Calculated properties

Calculations on Ti-site-substituted SrTiO3 in the perovskite structure (1 Hf per 4 f.u.) (SG P1, stress = 0) with r2SCAN+rVV10 (remark: not checked against measurements; its symmetry isn't settled) yield a fractional contribution of oxygen to the valence band edge of 0.98 and a CBM Ti fraction of 0.95.

Calculations on the reaction Ru(tmm)(CO)3 → Ru(tmm)(CO)2* + CO (Ru(tmm)(CO)3 = tricarbonyl(trimethylenemethane)ruthenium) at a full inhibitor layer of dichlorodimethylsilane (bound by SiMe2Cl2 + H* → SiC2H6Cl* + HCl; 2.6 per nm²), less one molecule per cell, on amorphous Si3N4 with 4.3 NH2 and 4.3 NH per nm² (1.16 nm² cell, gas at 10 Pa) with transition-state theory on optB88-vdW//r2SCAN+rVV10 (remark: not checked against measurements; an unconfirmed saddle; its edge-sharing tetrahedra may be unusually reactive; one patch of a glass that a learned potential made; the slab has a lower form; with estimated vibrations) yield a base-10 logarithm of the per-site net rate in s⁻¹ at 150 °C, assuming no competing reactions of -13.0, a base-10 logarithm of the per-site net rate in s⁻¹ at 250 °C, assuming no competing reactions of -10.5 and a base-10 logarithm of the per-site net rate in s⁻¹ at 350 °C, assuming no competing reactions of -8.8.

Calculations on a Zn atom (bonded to 4 O; 3.88 Å from the defect) at interstitial H (charge +1; as a hydroxyl; nearest metals In at 2.6 Å, In at 2.7 Å, Zn at 2.8 Å, Zn at 3.0 Å and In at 3.1 Å) in amorphous InGaZnO4 with a low mass density of 5.53 g cm⁻³ with r2SCAN (remark: not checked against measurements; a learned potential made the glass; without the cell's charged background, about 0.2 eV higher per unit of positive charge; with the core hole its sign may differ) yield an initial-state zinc 1s core-electron binding energy minus its mean value in the film without defects of 0.18 eV and a Zn 1s BE shift (initial state only, same atom, defective minus pristine) of 0.00 eV.

With r2SCAN, we obtain for Mn at the coincidence interface of Mo(110) with bcc Ta(110) (substituting on the most open Mo site, one solute atom per 0.63 nm², matched at 9:8 surface cells, rotated by 19.5°, Ta strained by 1.1% and 1.1%) (remark: not checked against measurements; an idealized interface, with no sites tried inside the Ta; an atom of the conductor has entered the other material) a segregation energy relative to a substitutional site in bulk Mo (negative = favorable segregation) of -0.21 eV.

With HISS, we obtain for a Si dangling bond back-bonded to three O atoms near the interface of SiO2 on Si0.75Ge0.25(001) strained to Si (3.6 Å into the amorphous SiO2 from interface 2, total charge 0, reaction: Si-F + H2O → Si-OH + HF) (remark: one path at one site in one model; the products have a lower arrangement; not checked against measurements) a reverse activation energy of 0.71 eV and a ΔE_rxn of 0.69 eV.

With r2SCAN+rVV10, we obtain for ZrCl4 on the fluorinated β-Ga2O3(010) surface carrying 2.9 terminal and 8.7 bridging F atoms per nm² (molecularly adsorbed at 0.73 per nm²) (remark: not checked against measurements; the surface is metastable, as it has a lower form; a bond of the surface opens) a ΔE_ads (negative means binding) of -2.34 eV.

With HSE06, we obtain for a C-for-Al substitution in alpha-Al2O3 (R-3c) (lowest-energy structure taken separately for each charge) (remark: not checked against measurements) a lowest principal value of the elastic dipole tensor for q = -1, EF = E_VBM (positive = expansive) of 1.6 eV, an intermediate principal component of the defect elastic dipole in charge state -1, Fermi energy at the valence-band maximum, positive for a defect that expands the host of 3.5 eV and an elastic dipole tensor, max. principal value (q = -1, EF at VBM, > 0 for expansion) of 3.5 eV.

With r2SCAN, we obtain for the Σ27 (115)[1-10] symmetric tilt grain boundary in rock-salt TiC a smallest distance between two C atoms of 1.39 Å, a shortest C–Ti interatomic distance of 2.03 Å and a smallest distance between two Ti atoms of 2.88 Å.

Calculations on Mn on Al's site in wurtzite AlN (P63mc) (neutral, 4 unpaired electrons, 1e20 defects/cm³, averaged over directions) with HSE06 (partly with r2SCAN force constants) + T-matrix and Boltzmann transport (remark: the same calculation in r2SCAN missed its lab check; leaves out scattering by the defect's spin or reorientation) yield a κL (300 K, defect mass perturbation only) of 230 W/m·K and a lattice thermal conductivity at 300 K with defect scattering from force-constant changes only of 179 W/m·K.

With r2SCAN, we obtain for H_i near the a-ZrO2/a-SiO2 interface (distance to interface 1 = 4.6 Å, in a-ZrO2, CN(O) = 1 at q = +1, CN(Zr) = 3 at q = -1) (remark: one site in one model; the H stays a proton, with its electrons on the stack's own atoms; its depth differs with its charge; the same calculation in HSE06 missed its lab check) an effective U for charge state 0 of -4.08 eV.

With r2SCAN+rVV10, we obtain for the reaction Hf* + F* + SiBr4(g) → HfBr* + SiFBr3(g) at a top Hf atom (originally bonded to 6 F) on amorphous HfF4 model (surface unit cell of 1.39 nm²) (remark: not checked against measurements; one site of one small amorphous model) a ΔE of ligand uptake of -0.38 eV.

Calculations on the surface step cyclo[CH(SiI3)CHCHCHCH]* → (Cp)* + SiI3* on the Si-terminated C54-TiSi2(111) surface with harmonic transition-state theory on r2SCAN+rVV10//rev-vdW-DF2 (remark: the same calculation in rev-vdW-DF2 missed its lab check on barriers; a lower path, on which other bonds change too, may exist) yield a base-10 logarithm of the forward reaction rate constant in s⁻¹ at 200 °C of 2.9, a base-10 logarithm of the forward reaction rate constant in s⁻¹ at 300 °C of 5.0, a base-10 logarithm of the forward reaction rate constant in s⁻¹ at 400 °C of 6.5 and a log10 of the probability of reaction per surface impingement from the gas at 300 °C of -6.6.

Calculations on an O atom (bonded to 1 Ga and 3 Zn at 1.93 to 2.06 Å) in amorphous Ga-Zn oxide (Ga:Zn = 1:1) (defect-free, quenched sample 2) with r2SCAN with semicore states (remark: such values missed their lab check; a learned potential made the glass) yield a ¹⁷O quadrupole coupling C_Q (eQV_zz/h) of 2.23 MHz.

Calculations on gaseous Sn(CH2Ph)Cl3 (name: (benzyl)trichlorotin) with binary-encounter-Bethe (BEB) theory on Hartree-Fock orbitals with an ωB97M-V threshold (remark: not checked against measurements) yield a total electron-impact ionization cross section at 70 eV of 26.5 Å², a total electron-impact ionization cross section at 100 eV of 25.6 Å², a total electron-impact ionization cross section at 200 eV of 20.0 Å², a total electron-impact ionization cross section at 500 eV of 11.6 Å² and a total electron-impact ionization cross section at 1000 eV of 6.98 Å².

Calculations on gaseous HfCl4 (name: hafnium tetrachloride) with ωB97X-D3(BJ) yield a r(Hf-Cl) (center to ligand) of 2.315 Å, a smallest Cl–Hf–Cl bond angle of 109 degrees and a largest chlorine–hafnium–chlorine bond angle of 110 degrees.

With transition-state theory on ωB97M-V//r2SCAN+rVV10, we obtain for the reaction [C2F3O2]* + Ru(EtCp)2 → EtCp* + [C2F3O2]Ru(EtCp) (Ru(EtCp)2 = bis(ethylcyclopentadienyl)ruthenium) at a full inhibitor layer of CF3COOH (bound by CF3COOH + OH* → C2O2F3* + H2O; 3.4 per nm²) on a-SiO2 (4.1 OH/nm²) (1.45 nm² periodic slab, gas held at 10 Pa) (remark: not checked against measurements; from a constrained structure, not a true saddle; one patch of a glass that a learned potential made; the slab has a lower form; with estimated vibrations) a log10 of the rate constant of the reverse reaction in s⁻¹ at 250 °C of 6.8 and a log10 of the reaction probability at 250 °C of -35.3.

Calculations on a Zn atom (bonded to 4 O; 3.47 Å from the defect) (the higher in coupling of 2 such) at an O vacancy (charge +2; the missing O was bonded to 4 Zn; nearest metals Zn at 2.1 Å, Zn at 2.3 Å, Zn at 2.3 Å, Zn at 2.4 Å and Zn at 2.9 Å) in amorphous ternary oxide containing gallium and zinc in a mole ratio of 1 to 5 with HSE06 on r2SCAN geometries (remark: such values missed their lab check; a learned potential made the glass) yield a QCC C_Q for Zn-67 of 20.8 MHz.

With r2SCAN, we obtain for a threefold-coordinated Si with two C and one N neighbours and an unpaired dangling bond, near the nitrided SiO2/4H-SiC(11-20) interface (0.6 Å into the 4H-SiC from interface 1, total charge 0, reaction: Si• + NH3 → Si-NH2 + H) (remark: one path at one site in one model; the bonds that change differ from those named; only H's modes are counted; not checked against measurements) a zero-point energy correction to the forward activation energy, with hydrogen of -0.248 eV, a ZPE correction to the forward barrier (D) of -0.175 eV, a ΔZPE of the reverse barrier with hydrogen of 0.015 eV, a ZPE correction to the reverse activation energy (D) of 0.011 eV, a ZPE(final state) − ZPE(initial state), H isotope of -0.263 eV and a ZPE correction to the reaction energy (D) of -0.186 eV.

With harmonic transition-state theory on RPBE//rev-vdW-DF2, we obtain for H2O* → OH* + H* on Mo(110) precovered with 8.0 O/nm² (1.12 nm² surface supercell) (remark: the barrier may be too high, as the path starts above the reactants' lowest state; any barrier to entering the layer is left out) a decadic logarithm of the reactive sticking coefficient at 300 °C in the absence of blocking by the layer of -7.9.

Calculations on the complexation of aqueous TaO(OH)3(H2O)2 by C4H6O5 to form Ta(C4H4O5)(OH)3(H2O) plus 2 H2O (ligand, in any protonation state: L-malate) with ωB97M-V/C-PCM//B3LYP-D4 with no outer waters (remark: not checked against measurements, and ωB97M-V/SMD's mean absolute error on binding constants is 8.1 log units) yield a log Keq at 25 °C of 12.5.

Calculations on the reaction Ru(tmm)(CO)3(g) + 1/3 Si3H8(g) → RuSi(s) + 2 C2H4(g) + 3 CO(g) + 1/3 H2(g) (tmm: trimethylenemethane) with rev-vdW-DF2 (remark: this method missed its lab check, putting depositions too far uphill) yield an electronic reaction energy ΔEr of 1.25 eV, a Gibbs free energy change at 200 °C for gaseous reactants and products each at 1 bar of -1.62 eV, a Gibbs free energy change at 300 °C for gaseous reactants and products each at 1 bar of -2.19 eV and a Gibbs free energy change at 400 °C for gaseous reactants and products each at 1 bar of -2.75 eV.

With r2SCAN+rVV10, we obtain for Mo(CO)6 adsorbed on bare rutile-phase TiO2(110) (molecularly adsorbed at 0.87 per nm²) an adsorbate charge state from Bader charge analysis (net charge, electron gain negative) of 0.03 e and a vacuum level shift upon adsorption of -0.69 eV.

With HSE06, we obtain for a N-for-Se substitution in wurtzite CdSe (P63mc) (remark: a charge may not be stable; a lower state may be missing; a further charge may be stable; not checked against measurements) a highest stable charge state of 2 e.

With r2SCAN (VASP), we obtain for Al-site Sn at the (111) ISF in cubic Al (Fm-3m) a Q_Bader(Sn), site nearest the fault plane of -1.1 e, a minimum Sn–Al separation for the site nearest the fault plane of 2.894 Å, a distance of the Sn atom from its nominal position when occupying the site nearest the fault plane of 0.02 Å, a Bader charge on Sn in the bulk-like region far from the fault of -1.2 e, a minimum Sn–Al distance far from the fault plane of 2.894 Å and a distance of the Sn atom from its ideal site in the bulk-like region far from the fault of 0.00 Å.

Calculations on substitutional H at the Al site 2.2 Å below the Al/Ir-terminated IrAl(110) surface (H sits at the side of the vacancy, whose formation is included) with BEEF-vdW on rescaled rev-vdW-DF2 geometries (remark: the same calculation in rev-vdW-DF2 missed its lab check on pure metals) yield a substitution energy (H taken from gaseous ½ H2, Al returned to solid Al) of 2.97 eV and a ΔE_seg (this site minus the equivalent site at 4.4 Å depth) of 0.06 eV.

With LDA on r2SCAN geometries, we obtain for the CTB on (111) in cubic GaAs (F-43m) (rotational twin, free-hole concentration 2×10²⁰ cm⁻³) (remark: not checked against measurements) a fault energy per unit area of 23.5 mJ/m².

With r2SCAN+rVV10, we obtain for antipolar Pbca ZrO2 co-doped with 6.25% Al on the cation sublattice and 3.12% F on the anion sublattice (zero stress, one Zr30Al2O62F2 special quasirandom structure (SQS)) (remark: not checked against measurements) a calculated band gap Eg (counting any defect levels) of 4.2 eV.

With RPBE-D3//r2SCAN+rVV10, we obtain for (3-aminopropyl)triethoxysilane adsorbed on amorphous HfO2 with 6.7 OH per nm² (molecularly adsorbed at 0.42 per nm²) (remark: not checked against measurements; one small patch, and a learned potential made the glass) a ΔE_ads (negative means binding) of -1.99 eV.

With r2SCAN, we obtain for B on Si's site next to interstitial Na in diamond cubic Si (Fd-3m) (charge 0, C3v symmetry, local vibrational mode: the 2nd highest of 2, 2-fold degenerate) (remark: less sure, as it changed much in a smaller cell) a fraction of the mode's kinetic energy localized on the defect's Na atom of 0.05, a kinetic energy fraction of the mode localized on the larger contributor of the 2 Si neighbors at 2.18 Å from the defect B of 0.03 and a lesser of the fractional contributions to the mode kinetic energy from the 2 Si neighbours 2.18 Å away from the B of the defect of 0.03.

Calculations on zinc blende GaN with Sc on 41.7% of the cation sites (stress-free, one quasi-random Ga28Sc20N48 cell) with r2SCAN+rVV10 yield an effective coordination of Ga atoms of 4.0, a mean Ga bond length of 1.967 Å, an effective coordination of Sc atoms of 4.0, a mean Sc bond length of 2.078 Å, an effective coordination of N atoms of 3.9 and a mean N bond length of 2.005 Å.

With binary-encounter-Bethe (BEB) theory on Hartree-Fock orbitals with an ωB97M-V threshold, we obtain for gaseous SiH3F (name: fluorosilane) (remark: not checked against measurements) an electron-impact ionisation rate coefficient for Maxwellian electrons at kT = 2 eV of 5.3e-17 m³/s, an electron-impact ionisation rate coefficient for Maxwellian electrons at kT = 3 eV of 6e-16 m³/s, an electron-impact ionisation rate coefficient for Maxwellian electrons at kT = 5 eV of 4.9e-15 m³/s and an electron-impact ionisation rate coefficient for Maxwellian electrons at kT = 10 eV of 3e-14 m³/s.

With RPBE//rev-vdW-DF2, we obtain for the reaction chain-C6* → CCCC* + C2* on Si-terminated IrSi(011) (axes b < a < c) (chain-C6: a chain of bare carbon atoms) (remark: not checked against measurements) a reaction energy at infinite separation of the adsorbed species of 0.80 eV.